1. α-Ga₂O₃:Hf (R-3c) with 1.56% of Ga replaced by Hf (6.5 × 10^20 cm^-3), periodic charge-neutral doping, pristine r2SCAN lattice constants, SOC not included: LAK on r²SCAN geometries (remark: the same calculation in HSE06 missed its lab check) optical effective mass m*_opt from rigidly filling the undoped host's conduction band with as many electrons 0.377 m0, unscreened intraband plasma energy ħω_p of the dopant-free host with the Fermi level rigidly shifted to the same electron density 1.54 eV